isolated neutral Na–Ar diatomic system, lowest-energy electronic solution found, head-on encounter, energy as ECM / scalar-relativistic MP2 (remark: not checked against measurements) / classical turning point at 1 eV 2.128 angstrom / classical turning point at 3 eV 1.825 angstrom / classical turning point at 10 eV 1.509 angstrom / classical turning point at 30 eV 1.205 angstrom / classical turning point at 100 eV 0.842 angstrom / classical turning point at 300 eV 0.604 angstrom
Si₀.₅Ge₀.₅(100)-(2×1) with the dangling bond of each dimer atom saturated by one Cl, reaction Cl* + SiH4 → H* + SiH3Cl, 1.22 nm² surface unit cell / optB88-vdW//r2SCAN+rVV10 (remark: not checked against measurements; one random arrangement of the alloy) / ΔE, separated reactants → adsorbed products -0.17 eV / overall reaction energy, separated reactants to separated products -0.13 eV
AlH3I adsorbed on Cu(111) / RPBE//rev-vdW-DF2 (remark: the same calculation in rev-vdW-DF2 missed its lab check; a bond is so stretched that an adsorbate may be little more than its pieces; some starts fell apart, so it may be short-lived) / reaction energy of formation from solid aluminum, gaseous HI and gaseous H₂ -1.00 eV
a Si dangling bond (backed by one Ge, one O and one Si) near the interface of HfO2/SiO2 on Si0.75Ge0.25(001) strained to Si, 0.6 Å into the Si0.75Ge0.25 from interface 1, the upper (001) face of Si0.75Ge0.25 against SiO2, total charge 0, reaction: Si-H + H′2 → Si-H′ + HH′ / r2SCAN (remark: one path at one site in one model; more than one step, with one saddle converged; the same calculation in HSE06 missed its lab check) / barrier for the forward reaction 1.81 eV / barrier height for the reverse reaction 2.14 eV